First-principles data

Q: What does B3LYP-D4/C-PCM give for the fifth transition state in the aqueous cleavage of the Si-O bond of Si(NH2)3-OSiH3 (a cluster model of silicon oxynitride) by H2PO4⁻ (3 further explicit waters, etchant at 1 mol/L, associative path; at this point: H transfer)?
A: The Si-O distance (bond to the leaving group) is 1.744 Å and the magnitude of the imaginary frequency is 50 cm-1.

Task: estimate the LC-ωPBE-D3(BJ)/SMD//B3LYP-D4 result for the aqueous cleavage of the Zr-O bond of ZrF3-OZr(OH)3 (a cluster model of ZrO2) by H3PO4 (3 further explicit waters, etchant at 1 mol/L, a path on which the metal first binds the new group) (remark: this method missed its lab check; the change with temperature is unreliable; the metal has fewer neighbors than in many solids, so may react far more easily than its film; the metal may hold too few waters; ωB97M-V's barriers on metals are below measured ones; forms with a further bridge, which can be much lower, were left out).
Answer: log10 of the Eyring rate per bond in s⁻¹ (80 °C, 1 mol/L of etchant) 5.9 and log10 of the Eyring rate per bond in s⁻¹ (160 °C, 1 mol/L of etchant) 7.3

Q: What does r2SCAN+rVV10 give for the band of the symmetric C-H stretch of CH3 bonded to C (3 modes per cell) at the reacting site after the step O-H* + Hf(NEtMe)4 → O-Hf(NEtMe)3* + HNEtMe on (OH + H)/Ge(100)-(2×1) with one pair on every dimer and all pairs oriented alike along the row (1.3 nm² supercell) (remark: not checked against measurements; the product may have lower forms)?
A: The infrared intensity (per cell, field normal to the surface) is 9.0 km/mol.

Task: estimate the ωB97X-D3(BJ) result for the gas-phase abstraction Ru(cymene)(tmm) + F → Ru(cyclo[C(CH(CH3)2)CHCHC(CH2)CHCH])(tmm) + HF (cymene: p-cymene, tmm: trimethylenemethane).
Answer: activation entropy at 298 K and 1 bar (from separated reactants, doublet path) -137.7 J/(mol K) and zero-point contribution to the activation enthalpy (from separated reactants, doublet path) -8.9 kJ/mol

Task: estimate the B3LYP-D4/C-PCM result for the second transition state in the aqueous cleavage of the Ti-N bond of Ti(OH)3-NHTi(OH)3 (a cluster model of the oxidised surface of a nitride of Ti) by H2O2 (keeping its O-O bond) (3 further explicit waters, etchant at 1 mol/L, a path on which the metal first binds the new group; at this point: H transfer).
Answer: magnitude of the imaginary frequency 327 cm-1

Q: What does harmonic transition-state theory on RPBE//rev-vdW-DF2 give for the reaction Mo(N(CH3)2)3(NH3)* → Mo(HN(CH3)2)(N(CH3)2)2(NH2)* on Mo/N-terminated β-Mo2N(001) (remark: only an estimate, as no saddle converged; further bonds break past the saddle)?
A: The log10 of the forward rate constant in s⁻¹ (200 °C) is 1.9, the log10 of the forward rate constant in s⁻¹ (300 °C) is 3.9, the log10 of the forward rate constant in s⁻¹ (400 °C) is 5.2 and the log10 of the backward rate constant in s⁻¹ (300 °C) is -2.3.

Q: What does r2SCAN+rVV10 on rescaled rev-vdW-DF2 geometries give for substitutional Nb on the Ti site 1.0 Å below the Si-terminated C49-TiSi2(021) surface (a<c<b cell choice) (remark: the same calculation in rev-vdW-DF2 missed its lab check on pure metals; the real surface would probably be partly covered by its own adatoms)?
A: The substitution energy (Nb taken from solid Nb, Ti returned to solid Ti) is 0.21 eV and the segregation energy (from the like site 4.5 Å deep, negative if this site is favored) is -0.05 eV.

Task: estimate the r2SCAN on r2SCAN+rVV10 geometries result for a Ti atom (in Cl3Ti; bonded to 3 Cl, and to O of the surface) of the adsorbed product of the step O-H* + TiCl4 → O-TiCl3* + HCl on Si0.5Ge0.5(100) with every Si–Ge dimer saturated by OH (on Si) and H (on Ge), adjacent dimers in a row oppositely oriented (adsorbed at a surface density of 0.82 × 10¹⁴ per cm²) (remark: one random arrangement of the alloy; the product may have lower forms).
Answer: Bader charge of Ti (ground state) 2.06 e

Q: What does r2SCAN on r2SCAN+rVV10 geometries give for a Mg atom (bonded to 3 C, and to 3 Co of the surface) of intact adsorbed MgCp2 on adsorbate-free Co(0001) (adsorbed at a surface density of 1.19 × 10¹⁴ per cm²) (remark: partly dissociated, with a bond stretched by over 18%; at best metastable, as a reacted form is lower)?
A: The Bader charge of Mg (ground state) is 1.56 e, the Bader charge of Mg (with the core hole, counting its charge) is 1.34 e and the adsorbate's gain of Bader electrons with the core hole (which overstates the charge transfer) is 1.21.

Task: estimate the r²SCAN result for interstitial O near the interface of amorphous HfO2 on amorphous InGaZnO4 (0.0 Å into the amorphous HfO2 from interface 1, bonded to 2 O at charge +2, bonded to 1 Ga + 1 Hf + 1 Zn at charge -2, Fermi level at the VBM of amorphous InGaZnO4, against O2 molecules) (remark: one site in one model; its depth differs with its charge; not checked against measurements).
Answer: formation energy (charge +2) 0.16 eV

Q: What does B3LYP-D4/C-PCM give for transition state 4 for hydrolytic Si-N bond scission in SiF3-NHCH3, a cluster model of SiCN, in water (3 further explicit waters, in pure water, associative path; at this point: Si-N breaks)?
A: The Si-N distance (bond to the leaving group) is 2.848 Å and the magnitude of the imaginary frequency is 129 cm-1.

Task: estimate the optB86b-vdW on r2SCAN geometries result for vacancy-assisted scandium migration in AlIr (Pm-3m, #221) (substitutional on the Ir site, paired with V_Ir) (remark: not checked against measurements; an upper bound; activation energies built on it missed their lab check).
Answer: migration barrier (in all three dimensions) 4.60 eV and top of the highest hop in which the guest moves (above the lowest guest-vacancy pair) 1.80 eV